Calculated properties

Calculations on hexagonal Zr3CoNi2Zn3 (P-62m) with r2SCAN meta-GGA yield a volume of 15.4 Å³ per atom.
Calculations on tetragonal RbKCaO2 (I4mm) with DFT-LDA yield an energy of formation of -1.63 eV per atom.
Calculations on tetragonal LaNiGe2Sn (I4mm) with r2SCAN meta-GGA yield a density of 7.444 g/cm³, a mean distance to the nearest neighbour of 2.592 Å, a lattice constant a of 4.561 Å, a lattice constant c of 9.900 Å and a mean distance from the Ni site to its 5 nearest neighbours of 2.429 Å.
Calculations on tetragonal ScPdCuGe2 (I-4m2) ((001)-plane biaxial strain: -2.4%) with optB86b-vdW yield a density of states within about 0.2 eV of the Fermi level of 0.390 states/eV per atom, an energy relative to the unstrained cell of 8.823 meV/atom and a mean in-plane stress, positive in tension of -3.643 GPa.
Calculations on rhombohedral Pb3TeSe8 (R-3m) with r²SCAN+rVV10 (remark: without LO-TO splitting) yield a top optical phonon of 196 cm⁻¹.
Calculations on rhombohedral Mg2PI (R3m) with r2SCAN meta-GGA yield a density of 3.361 g/cm³, a mean distance to the nearest neighbour of 2.687 Å, a lattice constant a of 4.006 Å, a lattice constant c of 22.03 Å and a mean distance from the Mg site to its 3 nearest neighbours of 2.600 Å.
Calculations on A15 V3Ge (Pm-3n) with WC yield a density of states within about 0.2 eV of the Fermi level of 1.573 states/eV per atom.
Calculations on Ti6Mn3TlSn2 (Cmmm) with r2SCAN meta-GGA yield a lowest optical phonon at the zone centre (negative if imaginary) of 70.85 cm⁻¹.